Compound & Space group & System & Functional & Result \\
\hline
ordered Mg$_{0.4}$Zn$_{0.6}$S$_{0.8}$Se$_{0.2}$ & Imm2 & neutral Zn vacancy (site 1 of 3), 30-atom cell, from the pure elements & SevenNet-0 (machine-learned potential) & formation energy 3.44 eV \\
fergusonite YNbO4 & C2/c & Ag substituting for Y, 1 in 8 & r2SCAN & substitution energy 12.30 eV \\
MgLaNi$_{2}$Ga$_{2}$ & P-3m1 & neutral Mg antisite on the Ni site, 24-atom cell, from the pure elements & PBEsol & formation energy 1.05 eV \\
FePdSb$_{4}$ & P2$_{1}$/c & - & PET-OMat-S (machine-learned potential) & volume 22.2 Å³/atom \\